Crystal & Symmetry & Case & Theory & Remark & Work function [eV] \\
\hline
MgVGe & P4/nmm & (100) surface, 9.5 Å film & HSE06 & - & 4.4 \\
MnGe(10$\bar{1}$0) surface & P6/mmm, No. 191 & slab thickness = 11.6 Å & HISS & doubtful & 4.4 \\
Ta$_2$NbC$_3$(10$\bar{1}$0) surface & P$\bar{3}$m1, No. 164 & slab thickness = 10.9 Å & MS1 & - & 4.1 \\
Pd8Al & - & (001) film, about 8 Å thick, with Ga for the outermost Al & optPBE-vdW & - & 5.2 \\
IrAuSn$_4$(101) surface & P4/mmm, No. 123 & slab thickness = 11.3 Å & r2SCAN+SOC & - & 4.3 \\
Sc$_5$Bi$_4$Se & - & (001)-cut slab, around 15 Å in thickness, indices relative to the ordered structure's axes, outermost Bi exchanged for Sb & BLYP & - & 3.6 \\
Ag$_4$Cu$_3$Al(11$\bar{2}$0) surface & R3m, No. 160 & slab thickness = 5.6 Å & SG4 & - & 4.1 \\
Au$_4$Zn(10$\bar{1}$1) surface & R$\bar{3}$m, No. 166 & slab thickness = 10.0 Å & r2SCAN & - & 4.8 \\
ScIn2GaN4 & Cm & (010) surface, 8.0 Å film & LDA & - & 4.7 \\
Cu$_3$GeO$_4$ & - & (010)-cut slab, around 11 Å in thickness, indices relative to the ordered structure's axes, outermost O exchanged for S & HSE12s & doubtful: this k-mesh is coarse for a metal & 5.8 \\
ScHCl & R$\bar{3}$m, No. 166 & atomically thin sheet, 3-layer & N12 & - & 3.8 \\
VAu(100) surface & P2$_1$/m, No. 11 & slab thickness = 10.9 Å & HISS & - & 4.1 \\
Ru3Pt2Ag & Cm & (010) surface, 4.1 Å film & r2SCAN & - & 4.6 \\
CoNi$_2$Ga$_6$(10$\bar{1}$0) surface & P$\bar{3}$m1, No. 164 & slab thickness = 10.4 Å & HSE06 & - & 4.4 \\
WC-type RuB(11$\bar{2}$0) surface & - & slab thickness = 7.1 Å & r2SCAN+SOC & - & 4.3 \\
Ba$_3$Sr$_3$Mg$_2$(100) surface & Immm, No. 71 & slab thickness = 8.9 Å & SG4 & - & 2.5 \\